Calculated properties

When interstitial Mo in monoclinic HfO2 in P21/c (charge -1, spin 1/2, about C1 symmetry, nucleus: Mo with 5 O at 2.12 to 2.36 Å and 3 Hf at 2.53 to 2.82 Å, part of the defect and with the most spin) is calculated with HSE06 (remark: transition-metal guests' couplings missed their lab check; the orbital term is left out, and may be large), the isotropic ⁹⁵Mo hyperfine coupling a is 70.8 MHz and the axial ⁹⁵Mo hyperfine coupling b (A∥ = a + 2b) is 26.2 MHz.
When an interstitial Mo atom (Mo_i) in diamond cubic Si (charge +1, spin 1/2, about C3v symmetry, nucleus: Mo with 10 Si at 2.43 to 2.80 Å, part of the defect and with the most spin) is calculated with HSE06 (remark: transition-metal guests' couplings missed their lab check; sensitive to the k-mesh; rough, as it's sensitive to the k-mesh; the orbital term is left out, and may be large), the isotropic ⁹⁵Mo hyperfine coupling a is 37.7 MHz and the axial ⁹⁵Mo hyperfine coupling b (A∥ = a + 2b) is -10.9 MHz.